1. FrGdHgSe3 [Cmcm]: r2SCAN+rVV10 largest sphere-integrated spin magnetisation 6.99 μ_B, energy change from the most favourable altermagnetic order to the most favourable competing order -1.1 meV per magnetic atom